NaCuSe (P4/nmm), neutral Se vacancy defect (v_Se), 24-atom cell, chemical potentials of the pure elements by DFT-r2SCAN (remark: doubtful: it includes the strain energy of another functional's geometry) -> formation energy 2.88 eV
In2Ga2PAs3 (Pmm2), neutral As vacancy defect (v_As) (site 1 of 3), 32-atom cell, chemical potentials of the pure elements by DFT (LDA) (remark: doubtful: it includes the strain energy of another functional's geometry) -> formation energy 2.93 eV
TiZrPTe2, neutral Te vacancy defect (v_Te) (next to 1 Ti and 2 Zr) in a sheet, 20-atom cell, chemical potentials of the pure elements by PET-MAD-S 1.6 (machine-learned potential) -> formation energy 2.16 eV
ordered WS1.75Te0.25 (P3m1), neutral S vacancy defect (v_S) (site 3 of 7), 36-atom cell, chemical potentials of the pure elements by PBE+D3(BJ) -> formation energy 3.57 eV
Si3Ge2Sn (P3m1), neutral Si vacancy defect (v_Si) (next to 1 Si and 3 Sn), 24-atom cell, chemical potentials of the pure elements by optB86b-vdW (remark: doubtful: it includes the strain energy of another functional's geometry) -> formation energy 0.81 eV
InGa2N3 (P3m1), neutral Ga antisite on the N site (Ga_N) (site 1 of 6), 36-atom cell, chemical potentials of the pure elements by DFT (LDA) (remark: doubtful: it includes the strain energy of another functional's geometry) -> formation energy 5.60 eV
ordered In0.5Al0.5N (Pmn2_1), neutral In vacancy defect (v_In), 32-atom cell, chemical potentials of the pure elements by RPBE (remark: doubtful: it includes the strain energy of another functional's geometry) -> formation energy 4.99 eV
theophrastite (H2NiO2), neutral Ni vacancy defect (v_Ni), +0.75% biaxial (0001) strain, 45-atom supercell, elemental reference states by r2SCAN+rVV10 (remark: doubtful: it includes the strain energy of another functional's geometry) -> formation energy 2.99 eV
Cd5ZnS6 (P3m1), neutral S vacancy defect (v_S) (site 3 of 6), 48-atom cell, chemical potentials of the pure elements by DFT (LDA) (remark: doubtful: it includes the strain energy of another functional's geometry) -> formation energy 3.73 eV
Al3SbP2 (Cc), neutral Sb antisite on the Al site (Sb_Al) (site 1 of 3), 36-atom cell, chemical potentials of the pure elements by DFT (LDA) (remark: doubtful: it includes the strain energy of another functional's geometry) -> formation energy 2.29 eV
Ni2P (P31m), neutral P antisite on the Ni site (P_Ni) (11-fold site), supercell of 27 atoms, under phosphorus-rich conditions by DFT-PBE -> formation energy 1.68 eV
Ti2NbN3 (Immm), neutral N vacancy defect (v_N) (site 2 of 2), 30-atom cell, chemical potentials of the pure elements by DFT-PBE -> formation energy 2.10 eV